Calculated properties

Task: estimate the rev-vdW-DF2 result for the reaction TiCp2* → Ti(cyclo[CCHCHCHCH])(Cp)* + H* on Al-terminated Al3Ti(110) (remark: this method missed its lab check; a bond is so stretched that an adsorbate may be little more than its pieces; the barrier may be too low, as DFT didn't follow the whole path).
Answer: activation barrier relative to the adsorbed reactant 0.70 eV

Q: What does optB88-vdW//rev-vdW-DF2 give for the SiCl$_2$N(CH$_3$)$_2$* → N(CH$_3$)$_2$* + SiCl$_2$* step on Si-terminated RhSi(011), MnP prototype, with b < a < c (remark: the same calculation in rev-vdW-DF2 missed its lab check)?
A: The activation barrier relative to the adsorbed reactant is 0.42 eV.

Task: estimate the rev-vdW-DF2 result for the reaction CCHCHCC* → CCHCHC* + C* on Ru(0001) (remark: this method missed its lab check).
Answer: activation barrier relative to the adsorbed reactant 1.10 eV

Task: estimate the r²SCAN+rVV10//rev-vdW-DF2 result for the reaction Ir(acac)(CO)2* → Ir(acac)(CO)* + CO* on Ir(111) precovered with 6.2 CH3 per nm² (1.61 nm² cell, acac: acetylacetonate) (remark: the same calculation in rev-vdW-DF2 missed its lab check on clean surfaces' barriers).
Answer: activation barrier relative to the adsorbed reactant 0.44 eV, apparent activation energy relative to the gas-phase reactant -1.92 eV and TS energy shift, covered minus clean surface, gas-referenced 1.30 eV

Task: estimate the r²SCAN+rVV10//rev-vdW-DF2 result for SiFI3* dissociation to SiFI2* + I* on Ni-terminated δ-Ni2Si(100) (cell axes ordered b < a < c) (remark: the same calculation in rev-vdW-DF2 missed its lab check).
Answer: activation barrier relative to the adsorbed reactant 0.29 eV and apparent activation energy relative to the gas-phase reactant -1.68 eV

Q: What does r²SCAN+rVV10//rev-vdW-DF2 give for H$_2$_ads → 2 H_ads on Rh(111) (CH$_2$CHCH$_2$ precoverage = 3.0 nm⁻²) (surface cell area 1.01 nm²) (remark: the same calculation in rev-vdW-DF2 missed its lab check on clean surfaces' barriers; an adsorbed state may be short-lived; it may split as it lands; the slab's lower magnetic state isn't used)?
A: The activation barrier relative to the adsorbed reactant is 0.00 eV.

Task: estimate the RPBE//rev-vdW-DF2 result for the surface dissociation step Ti(CH$_3$)$_2$* + * → Ti(CH$_2$)(CH$_3$)* + H* on N/Ti-terminated TiN(100) (remark: the barrier may be too low, as DFT didn't follow the whole path; the top lies below the separated reactants or products).
Answer: activation barrier relative to the adsorbed reactant 0.71 eV

Q: What does rev-vdW-DF2 give for the reaction Mo((CH3)3CN)2(N(CH3)2)2* → Mo(CH3C(CH2)(CH3)N)((CH3)3CN)(N(CH3)2)2* + H* on Mo(111) (remark: this method missed its lab check)?
A: The activation barrier relative to the adsorbed reactant is 0.53 eV and the apparent activation energy relative to the gas-phase reactant is -4.24 eV.

Q: What does RPBE//rev-vdW-DF2 give for the decomposition of the BO adsorbate to B and O adatoms on silicon-terminated tetragonal WSi$_2$(112) (remark: the surface itself rearranges; a lower path, on which other bonds change too, may exist; the barrier may be too low, as DFT didn't follow the whole path)?
A: The activation barrier relative to the adsorbed reactant is 1.86 eV.

Task: estimate the rev-vdW-DF2 result for the reaction Ta((CH3)3CN)(N(CH3)2)2(NH)* → Ta((CH3)3CN)(N(CH3)2)2* + NH* on N-terminated ε-TaN(10-11) (remark: this method missed its lab check).
Answer: activation barrier relative to the adsorbed reactant 0.63 eV

Task: estimate the r²SCAN+rVV10//rev-vdW-DF2 result for the elementary step OSiO* + * → SiO* + O* on NbSi$_2$(10$\bar{1}$2) with Si termination (remark: the same calculation in rev-vdW-DF2 missed its lab check; the surface itself rearranges; the barrier may be too low, as DFT didn't follow the whole path).
Answer: activation barrier relative to the adsorbed reactant 0.74 eV

Task: estimate the rev-vdW-DF2 result for the reaction Al(dmap)Cl2* → AlCl2* + dmap* on Al-terminated θ-CuAl2(001) (dmap: 1-dimethylamino-2-propoxide) (remark: this method missed its lab check).
Answer: activation barrier relative to the adsorbed reactant 1.73 eV and apparent activation energy relative to the gas-phase reactant -0.12 eV

Q: What does optB88-vdW//rev-vdW-DF2 give for the reaction SiH2CH3* → CH3* + SiH2* on Si-terminated HfSi(210) (axes b < c < a) (remark: the same calculation in rev-vdW-DF2 missed its lab check; the barrier may be far too high, as the path may not begin at the reactant's lowest pose)?
A: The activation barrier relative to the adsorbed reactant is 1.22 eV.

Q: What does rev-vdW-DF2 give for the reaction Pt(MeCp)* → Pt* + (MeCp)* on Pt(111) (remark: this method missed its lab check)?
A: The activation barrier relative to the adsorbed reactant is 0.60 eV.

Task: estimate the rev-vdW-DF2 result for the reaction CH2CH* → CH2C* + H* on Al/Rh-terminated RhAl(110) (remark: this method missed its lab check).
Answer: activation barrier relative to the adsorbed reactant 0.51 eV

Q: What does r²SCAN+rVV10//rev-vdW-DF2 give for the reaction Ir(C2H4)2(Cp)* → Ir(cyclo[CCHCHCHCH])(C2H4)2* + H* on Al/Ir-terminated IrAl(110) (remark: the same calculation in rev-vdW-DF2 missed its lab check)?
A: The activation barrier relative to the adsorbed reactant is 0.04 eV and the apparent activation energy relative to the gas-phase reactant is -0.81 eV.